Computed values

[the RPA on formation and cohesion (on r²SCAN's orbitals)] BiCo₂O₆ in P4₂/mnm: RPA cohesive energy = 3.74 eV/atom
[DFT-r2SCAN] Zr₄GaC₃ in P6₃/mmc, neutral C vacancy, C-rich growth conditions: defect formation enthalpy ΔHf = 2.3 eV